{"compound": "Ti5Si3", "space_group": "P63/mcm", "system": "Rh on Si's site, rich limits set by the pure elements or spontaneous vacancies, ignoring other compounds", "method": "RPBE on r²SCAN geometries", "remark": "not checked against measurements", "solution energy of Rh under Ti-rich conditions, relative to bulk Rh [eV]": -0.89, "solution energy of Rh under Si-rich conditions, relative to bulk Rh [eV]": 1.11}
{"compound": "amorphous SnO2", "system": "one N2 molecule, at one cell's lowest site, centred 1.36 Å from the nearest atom of the undisturbed glass, closest contact N to O 2.38 Å", "method": "rev-vdW-DF2 on r²SCAN+rVV10 geometries", "remark": "not checked against measurements; a learned potential made the glass; bonds of the glass change; for the intact gas, which may also react with the glass", "solution energy (relative to the free gas, negative if bound) [eV]": 1.99}
{"compound": "TiTaN2", "space_group": "I41/amd", "system": "one O atom captured by the Ti monovacancy, O next to 1 Ti and 2 Ta and 3 N, including the vacancy's formation, O taken from H2O with release of H2, removed Ti referred to the pure element", "method": "r²SCAN+rVV10 on rescaled r²SCAN geometries", "remark": "not checked against measurements; the real crystal is probably full of vacancies, unlike this ideal one", "solution energy without ZPE correction [eV]": 3.50, "ΔE_sol (with r2SCAN ZPE correction) [eV]": 3.31}
{"compound": "an extra Y atom in amorphous Ta50C25N25", "system": "relaxed from the largest voids, mean over sites", "method": "PBEsol on r²SCAN geometries", "remark": "not checked against measurements; a learned potential made the glass; an estimate, as the glass settled further at some sites", "insertion energy relative to bulk Y [eV]": -0.81}
{"compound": "Mo3Al", "space_group": "Pm-3n", "system": "Bi on Mo's site, rich limits set by the pure elements or spontaneous vacancies, ignoring other compounds", "method": "optB86b-vdW on r²SCAN geometries", "remark": "not checked against measurements", "solution energy of Bi under Mo-rich conditions, relative to bulk Bi [eV]": 3.99, "solution energy of Bi under Al-rich conditions, relative to bulk Bi [eV]": 3.68}
{"compound": "Mo3Si (trimolybdenum silicide)", "space_group": "Pm-3n", "system": "one P atom captured by the Mo monovacancy, P coordination: 6 Mo + 3 Si, incl. E_f of the Mo vacancy, μ_P from P2(g), μ_Mo from elemental Mo", "method": "r²SCAN+rVV10 on rescaled r²SCAN geometries", "remark": "not checked against measurements", "solution energy without ZPE correction [eV]": 0.24, "ΔE_sol (with r2SCAN ZPE correction) [eV]": 0.27}
{"compound": "Nb4N3", "space_group": "I4/mmm", "system": "Mg substitutional on Nb, most stable of the symmetry-inequivalent sites, chemical-potential limits from the pure elements or the onset of spontaneous vacancies, other compounds neglected", "method": "RPBE on r²SCAN geometries", "remark": "not checked against measurements", "solution energy of Mg under Nb-rich conditions, relative to bulk Mg [eV]": 0.18, "solution energy of Mg under N-rich conditions, relative to bulk Mg [eV]": -1.19}
{"compound": "Zn_i in amorphous GeO2", "system": "charge 0 e, most stable site in each amorphous cell, cell-averaged", "method": "HSE06 on r²SCAN geometries", "remark": "not checked against measurements; a learned potential made the glass", "solution energy relative to a free Zn atom [eV]": -1.49}
{"compound": "WC (tungsten monocarbide)", "space_group": "P-6m2", "system": "F interstitial, lowest-energy site, F coordinated by 3 W and 6 C, F from HF with H2 as by-product", "method": "r²SCAN", "remark": "not checked against measurements", "solution energy without ZPE correction [eV]": 5.12, "heat of solution with zero-point correction [eV]": 5.13}
{"compound": "Ag", "space_group": "Fm-3m", "system": "Sb on Ag's site", "method": "optB86b-vdW on r²SCAN geometries", "remark": "not checked against measurements", "heat of solution of Sb from bulk antimony [eV]": 0.08}
{"compound": "NbSi2 (niobium disilicide)", "space_group": "P6222", "system": "Ir substitutional on Si, chemical potentials bounded by the elemental phases or spontaneous vacancy formation, competing compounds not considered", "method": "PBEsol on r²SCAN geometries", "remark": "not checked against measurements", "solution energy of Ir under Nb-rich conditions, relative to bulk Ir [eV]": 0.55, "solution energy of Ir under Si-rich conditions, relative to bulk Ir [eV]": 1.53}
{"compound": "La_i in amorphous In2O3", "system": "in charge state +3, EF = (E_VBM + E_CBM)/2, averaged over the most favourable site per cell", "method": "r²SCAN", "remark": "not checked against measurements; a learned potential made the glass", "insertion energy relative to bulk La [eV]": -8.37, "solution energy relative to a free La atom [eV]": -12.30}
{"compound": "NbC (niobium(IV) carbide)", "space_group": "Fm-3m", "system": "Be substitutional on Nb, chemical potentials bounded by the elemental phases or spontaneous vacancy formation, competing compounds not considered", "method": "r²SCAN", "remark": "not checked against measurements", "solution energy of Be under Nb-rich conditions, relative to bulk Be [eV]": 1.84, "solution energy of Be under C-rich conditions, relative to bulk Be [eV]": 1.77}
{"compound": "TaSi2 (tantalum disilicide)", "space_group": "P6222", "system": "one Cl atom captured by the Si monovacancy, Cl coordinated by 5 Ta and 7 Si, vacancy formation energy included, Cl from HCl releasing H2, removed Si referenced to elemental Si", "method": "r²SCAN", "remark": "not checked against measurements", "solution energy without ZPE correction [eV]": 3.85, "heat of solution with zero-point correction [eV]": 3.84}
{"compound": "Rh_i in amorphous Hf2Si2O5N2", "system": "charge 0 e, most stable site in each amorphous cell, cell-averaged", "method": "PBEsol on r²SCAN geometries", "remark": "not checked against measurements; a learned potential made the glass", "insertion energy relative to bulk Rh [eV]": 2.19, "solution energy relative to a free Rh atom [eV]": -4.48}
{"compound": "AuAl2 (purple gold)", "space_group": "Fm-3m", "system": "Ca substitutional on Au", "method": "PBEsol on r²SCAN geometries", "remark": "not checked against measurements", "solution energy of Ca relative to bulk Ca and bulk Au [eV]": 3.38}
{"compound": "Re (rhenium)", "space_group": "P63/mmc", "system": "N bound to a monovacancy, N coordination: 5 Re, incl. E_f(vacancy), N source: N2 gas", "method": "r²SCAN+rVV10 on rescaled r²SCAN geometries", "remark": "not checked against measurements", "solution energy without ZPE correction [eV]": 2.45, "ΔE_sol (with r2SCAN ZPE correction) [eV]": 2.48}
{"compound": "a-Ga2O3", "system": "one triplet O2 molecule, most stable site in a single supercell, center 0.79 Å from the nearest unperturbed host atom, shortest guest–host distance d(O–O) = 2.45 Å", "method": "PBE0-D3(BJ) on r²SCAN+rVV10 geometries", "remark": "not checked against measurements; a learned potential made the glass; bonds of the glass change; the search can miss sites where the gas takes an electron or reacts", "solution energy (relative to the free gas, negative if bound) [eV]": 0.90}
{"compound": "a-GeSe", "system": "one He atom, deepest energy well in a single cell, centered 2.75 Å from the closest atom of the undisturbed matrix, with a closest contact of 2.82 Å between He and Se", "method": "PBE0-D3(BJ) on r²SCAN+rVV10 geometries", "remark": "not checked against measurements; a learned potential made the glass", "solution energy (relative to the free gas, negative if bound) [eV]": 0.16}
{"compound": "an extra Mg atom in amorphous Ta3N5", "system": "charge +2, Fermi level at mid-gap, mean over cells' lowest sites", "method": "DD-PBE0 on r²SCAN geometries", "remark": "not checked against measurements; a learned potential made the glass; the glass settled further in some cells", "solution energy relative to a free Mg atom [eV]": -4.87}
{"compound": "a-GeS2", "system": "one NH3 molecule, deepest energy well in a single cell, centered 2.07 Å from the closest atom of the undisturbed matrix, with a closest contact of 1.98 Å between N and Ge", "method": "r²SCAN on r²SCAN+rVV10 geometries", "remark": "not checked against measurements; a learned potential made the glass; bonds of the glass change", "solution energy (relative to the free gas, negative if bound) [eV]": -1.04}
{"compound": "TiB2 (titanium diboride)", "space_group": "P6/mmm", "system": "Li interstitial", "method": "optB86b-vdW on r²SCAN geometries", "remark": "not checked against measurements; may not be converged with the cell's size", "heat of solution of Li from bulk lithium [eV]": 6.19}
{"compound": "IrO2 (iridium dioxide)", "space_group": "P42/mnm", "system": "Pd substitutional on O", "method": "PBEsol on r²SCAN geometries", "remark": "not checked against measurements", "solution energy of Pd relative to bulk Pd and O2 [eV]": 6.29}
{"compound": "TaN (tantalum mononitride)", "space_group": "P-62m", "system": "Y substitutional on Ta, most stable of the symmetry-inequivalent sites", "method": "PBEsol on r²SCAN geometries", "remark": "not checked against measurements; may not be converged with the cell's size", "solution energy of Y relative to bulk Y and bulk Ta [eV]": -0.49}
{"compound": "Ni2Al3", "space_group": "P-3m1", "system": "one Cl atom captured by the Ni monovacancy, Cl coordinated by 4 Al, vacancy formation energy included, Cl from HCl releasing H2, removed Ni referenced to elemental Ni", "method": "r²SCAN+rVV10 on rescaled r²SCAN geometries", "remark": "not checked against measurements", "solution energy without ZPE correction [eV]": 3.45, "ΔE_sol (with r2SCAN ZPE correction) [eV]": 3.44}
{"compound": "single extra Rh atom in B- and P-containing silicate glass (BPSG) with 3 B and 2 P per 14 Si", "system": "charge 0 e, most stable site in each amorphous cell, cell-averaged", "method": "PBEsol on r²SCAN geometries", "remark": "not checked against measurements; the glass is a bond-switching model", "insertion energy relative to bulk Rh [eV]": 3.82, "solution energy relative to a free Rh atom [eV]": -2.85}
{"compound": "Ni3Si (trinickel silicide)", "space_group": "Pm-3m", "system": "Pd substitutional on Si", "method": "r²SCAN", "remark": "not checked against measurements", "solution energy of Pd relative to bulk Pd and bulk Si [eV]": 3.00}
{"compound": "an extra Sn atom in amorphous SiBCN with 8% H", "system": "charge 0, mean over cells' lowest sites", "method": "PBEsol on r²SCAN geometries", "remark": "not checked against measurements; the glass is a bond-switching model; the guest binds to a flaw of the glass in some cells; the glass settled further in some cells; this method may prefer other sites", "insertion energy relative to bulk Sn [eV]": 0.17, "solution energy relative to a free Sn atom [eV]": -3.40}
{"compound": "CoSi2", "space_group": "Fm-3m", "system": "Cd on Co's site", "method": "r²SCAN", "remark": "not checked against measurements", "solution energy of Cd relative to bulk Cd and bulk Co [eV]": 3.84}
{"compound": "V2AlC (vanadium aluminium carbide)", "space_group": "P63/mmc", "system": "one N atom captured by the V monovacancy, 3 Al and 2 V around the N atom, energy to form the vacancy counted, N2 gas as the N source, removed V placed in a pure V reservoir", "method": "PBEsol on rescaled r²SCAN geometries", "remark": "not checked against measurements", "solution energy without ZPE correction [eV]": 3.01, "ΔE_sol (with r2SCAN ZPE correction) [eV]": 3.05}
{"compound": "NbN (niobium mononitride)", "space_group": "P-6m2", "system": "Ga interstitial", "method": "PBEsol on r²SCAN geometries", "remark": "not checked against measurements", "heat of solution of Ga from bulk gallium [eV]": 9.54}
{"compound": "interstitial Mn in p-OSG (SiCOH), CH3/Si = 2/3", "system": "in charge state +2, EF = (E_VBM + E_CBM)/2, averaged over the most favourable site per cell", "method": "DD-PBE0 on r²SCAN geometries", "remark": "not checked against measurements; the glass is a bond-switching model", "solution energy relative to a free Mn atom [eV]": -1.74}